Task: estimate the PBEsol+DMFT result for Ni3Sb2 in Ibam.
Answer: largest lasting moment of a d shell in the paramagnet 0.054 μB, largest instantaneous moment of a d shell 0.977 μB and mass enhancement of the quasiparticles 1.288

Q: What does r2SCAN-L give for RuMo2Nb3 in Cmmm?
A: The density of states within about 0.4 eV of the Fermi level is 0.584 states/eV per atom.